optB88-vdW//rev-vdW-DF2 predicts that Al(N(CH3)2)3 adsorbed on Al/Sc-terminated Al3Sc(111) precovered with 10.3 Sc per nm² (supercell area of 2.03 nm²) (remark: the same calculation in rev-vdW-DF2 missed its lab check on clean surfaces; the surface itself rearranges) has an adsorption energy E_ads (negative = bound) of -3.91 eV and an E_ads − E_ads(clean surface), positive if weaker of -1.77 eV.

HSE06-D3//r2SCAN+rVV10 gives PH3 adsorption on GaN(0001) with Cl coverage of three quarters relative to the top Ga atoms (molecular adsorbate, areal density 0.95 nm⁻²) (remark: not checked against measurements; the slab has an unscreened polarization field; at best metastable, as a reacted form is lower in r2SCAN+rVV10; a bond of the surface opens) an adsorption energy (negative if bound) of -0.74 eV.

ωB97M-V//r2SCAN+rVV10 predicts that Sn(NMe2)4 adsorbed on Si(100)-(2×1), with one F on each dimer atom (molecular adsorbate, areal density 0.85 nm⁻²) (remark: not checked against measurements; at best metastable, as a reacted form is lower in r2SCAN+rVV10) has an adsorption energy (negative if bound) of -1.20 eV.

RPBE-D3//r2SCAN+rVV10 gives the SiH3(NiPr2) + bare rutile SnO2(110) system (molecular adsorbate, areal density 0.78 nm⁻²) (remark: not checked against measurements; depends on the slab's thickness; at best metastable, as a reacted form is lower in r2SCAN+rVV10) an adsorption energy (negative if bound) of -1.13 eV.

r2SCAN+rVV10 gives the B2H6 + bare wurtzite ZnO(10-10) system (molecular adsorbate, areal density 0.75 nm⁻²) (remark: not checked against measurements; at best metastable, as a reacted form is lower in r2SCAN+rVV10) an adsorption energy (negative if bound) of -0.73 eV.

rev-vdW-DF2//r2SCAN+rVV10 predicts that CF4 bound to hydroxylated monoclinic HfO2(001), areal density of bridging OH 7.6/nm² (molecular adsorbate, areal density 0.95 nm⁻²) (remark: not checked against measurements) has an adsorption energy (negative if bound) of -0.20 eV.

r2SCAN+rVV10 gives GeH4 adsorbed on fluorinated bixbyite In2O3(111) with 3.4 bridging F per nm² (molecular adsorbate, areal density 0.56 nm⁻²) (remark: not checked against measurements; at best metastable, as a reacted form is lower in r2SCAN+rVV10) an adsorption energy (negative if bound) of -0.51 eV.

optB88-vdW//rev-vdW-DF2 gives SiCl4 on the Si-terminated IrSi(011) surface (axes b < a < c) with a precoverage of 10.2 P per nm² (supercell area of 1.57 nm²) (remark: the same calculation in rev-vdW-DF2 missed its lab check on clean surfaces) an adsorption energy E_ads (negative = bound) of -0.47 eV and an E_ads − E_ads(clean surface), positive if weaker of 0.08 eV.

RPBE-D3//r2SCAN+rVV10 gives SiMe3Cl adsorbed on GaAs(100)-(2×2), ending in As-S pairs (coverage 0.78 per nm², intact) (remark: not checked against measurements) an adsorption energy (negative if bound) of -0.56 eV.

HSE06-D3//r2SCAN+rVV10 gives atomic N adsorbed on bare tetragonal SrTiO3(001), TiO2-ended (coverage of 0.83 nm⁻²) (remark: not checked against measurements; the real surface's reconstruction is left out; a bond of the surface opens) an adsorption energy (negative if bound) of -2.57 eV and an adsorption energy using one-half the total energy of free N2 as the zero of 2.34 eV.

r2SCAN+rVV10//rev-vdW-DF2 gives SiH2Cl2 on Cp-covered CoSi(100) (mixed Co/Si termination, initially 1.9 Cp ligands per nm²) (supercell area of 1.56 nm²) (remark: the same calculation in rev-vdW-DF2 missed its lab check on clean surfaces; the slab's lower magnetic state isn't used) an adsorption energy E_ads (negative = bound) of -2.08 eV.

HSE06-D3//r2SCAN+rVV10 gives SiH(NMe2)3 adsorbed on 4H-SiC(0001), with one H on each top Si atom (molecular adsorbate, areal density 1.02 nm⁻²) (remark: not checked against measurements) an adsorption energy (negative if bound) of -0.65 eV.

optB88-vdW//rev-vdW-DF2 predicts that Al(hfac)(CH3)2 adsorbed on Al/Cu-terminated η2-CuAl(001) (axes b < c < a) (hfac: hexafluoroacetylacetonate) (remark: the same calculation in rev-vdW-DF2 missed its lab check) has an adsorption energy E_ads (negative = bound) of -3.06 eV and a formation energy relative to Al(s), CH4(g), H2O(g), HF(g) and H2(g) of 5.60 eV.

rev-vdW-DF2 predicts that Mo(CH2CHCH2)Cp(CO)2 adsorbed on Mo(321) precovered with 10.8 H per nm² (supercell area of 1.67 nm²) (remark: this method missed its lab check on clean surfaces; an adsorbate's ring lies on the surface, and has nearly left its metal) has an adsorption energy E_ads (negative = bound) of -3.06 eV.

rev-vdW-DF2 predicts that Rh(acac)(CO)2 coadsorbed with preadsorbed Al (5.6 per nm²) on Rh(211) (1.78 nm² cell, acac: acetylacetonate) (remark: this method missed its lab check on clean surfaces; it may split as it lands) has an adsorption energy E_ads (negative = bound) of -5.52 eV.

rev-vdW-DF2//r2SCAN+rVV10 predicts that pyridine adsorbed on diamond(111), with one H on each top C atom (molecular adsorbate, areal density 1.14 nm⁻²) (remark: not checked against measurements) has an adsorption energy (negative if bound) of -0.35 eV.

rev-vdW-DF2//r2SCAN+rVV10 gives aniline adsorbed on amorphous Ta2O5 with 4.7 OH per nm² (molecular adsorbate, areal density 0.79 nm⁻²) (remark: not checked against measurements; one small patch, and a learned potential made the glass; the surface is metastable, as it has a lower form) an adsorption energy (negative if bound) of -1.16 eV.

r2SCAN+rVV10//rev-vdW-DF2 predicts that SiHCl3 adsorbed on Si-terminated NbSi2(10-12) precovered with 13.7 Si per nm² (1.53 nm² cell) (remark: the same calculation in rev-vdW-DF2 missed its lab check on clean surfaces; the layer has a lower arrangement that the search missed) has an adsorption energy E_ads (negative = bound) of -0.48 eV.

rev-vdW-DF2 predicts that O3* on CH2CHCH2-precovered Ir(111), 2.9 CH2CHCH2 nm⁻² (supercell area of 1.03 nm²) (remark: this method missed its lab check on clean surfaces; an adsorbed state may be short-lived; it may split as it lands) has an adsorption energy E_ads (negative = bound) of -2.97 eV.

ωB97M-V//r2SCAN+rVV10 predicts that aniline adsorbed on β-Si3N4(10-10) with 4.5 NH2 and 4.5 NH per nm² (coverage 0.76 per nm², intact) (remark: not checked against measurements) has an adsorption energy (negative if bound) of -0.88 eV.

rev-vdW-DF2 gives Co(CO)4 adsorbed on Si-terminated CoSi2(111) precovered with 8.1 Cl per nm² (1.12 nm² cell) (remark: this method missed its lab check on clean surfaces; the surface itself rearranges) an adsorption energy E_ads (negative = bound) of -0.34 eV.

rev-vdW-DF2//r2SCAN+rVV10 predicts that Cl2 adsorbed on fluorinated anatase TiO2(101), with 5.2 terminal F and 5.2 bridging F per nm² (coverage 0.86 per nm², intact) (remark: not checked against measurements) has an adsorption energy (negative if bound) of -0.19 eV.

r2SCAN+rVV10//rev-vdW-DF2 predicts that Ru(CO)5* on CO-precovered Ru(0001), 7.5 CO nm⁻² (supercell area of 1.59 nm²) (remark: the same calculation in rev-vdW-DF2 missed its lab check on clean surfaces; a ligand is bound by another atom than usual; an adsorbed state may be short-lived) has an adsorption energy E_ads (negative = bound) of -4.39 eV.

RPBE//rev-vdW-DF2 gives additional F atom adsorbed on the Al-terminated (100) surface of RuAl carrying 14.9 preadsorbed F per nm² (supercell area of 1.07 nm²) (remark: the same calculation in rev-vdW-DF2 missed its lab check on clean surfaces; the surface itself rearranges; the layer rearranges into a higher form than its reference, and a lower one may exist) an adsorption energy E_ads (negative = bound) of -3.95 eV and an E_ads − E_ads(clean surface), positive if weaker of 1.61 eV.

r2SCAN+rVV10//rev-vdW-DF2 predicts that Mo(C6H6)2(ads) on the mixed Mo–Si termination of tetragonal MoSi2(110) (remark: the same calculation in rev-vdW-DF2 missed its lab check) has an adsorption energy E_ads (negative = bound) of -0.98 eV and a formation energy (reference species: Mo(s), CH4(g), H2(g)) of 15.02 eV.

ωB97M-V//r2SCAN+rVV10 gives acetylacetone (enol) adsorbed on Ge(111), with one H on each top Ge atom (molecular adsorbate, areal density 0.80 nm⁻²) (remark: not checked against measurements) an adsorption energy (negative if bound) of -0.43 eV.

RPBE//rev-vdW-DF2 predicts that cyclo[C(CH3)CH2CH2CH2CH] adsorbed on Si-terminated HfSi(210) (axes b < c < a) (remark: the same calculation in rev-vdW-DF2 missed its lab check) has an adsorption energy E_ads (negative = bound) of 0.13 eV and a formation energy relative to CH4(g) and H2(g) of 6.11 eV.

optB88-vdW//rev-vdW-DF2 predicts that ring-closed CH2CH2CH2CH2CH2 adsorbed on the silicon-terminated (110) face of Mo5Si3 (remark: the same calculation in rev-vdW-DF2 missed its lab check) has an adsorption energy E_ads (negative = bound) of -0.55 eV and a formation energy relative to CH4(g) and H2(g) of 2.92 eV.

rev-vdW-DF2 gives SiH2I2 on the Si-terminated PtSi(011) surface (axes b < a < c) with a precoverage of 5.1 F per nm² (supercell area of 1.58 nm²) (remark: this method missed its lab check on clean surfaces; it may split as it lands) an adsorption energy E_ads (negative = bound) of -0.44 eV.

r2SCAN+rVV10 predicts that atomic N adsorbed on fluorinated α-Al2O3(1-102), with 8.2 terminal F and 8.2 bridging F per nm² (coverage of 0.82 nm⁻²) (remark: not checked against measurements; the surface is metastable, as it has a lower form) has an adsorption energy (negative if bound) of -0.09 eV and an adsorption energy using one-half the total energy of free N2 as the zero of 4.71 eV.

RPBE//rev-vdW-DF2 gives Si2H6 adsorbed on Si-terminated tetragonal WSi2(112) precovered with 4.0 N(CH3)2 per nm² (1.24 nm² cell) (remark: the same calculation in rev-vdW-DF2 missed its lab check on clean surfaces) an adsorption energy E_ads (negative = bound) of 0.23 eV and an E_ads − E_ads(clean surface), positive if weaker of 0.02 eV.

RPBE//rev-vdW-DF2 predicts that CH2CCHC(CH2)OH adsorbed on Ni/Si-terminated NiSi(010) (axes b < a < c) (remark: the same calculation in rev-vdW-DF2 missed its lab check) has an adsorption energy E_ads (negative = bound) of -2.07 eV and a formation energy relative to CH4(g), H2O(g) and H2(g) of 6.24 eV.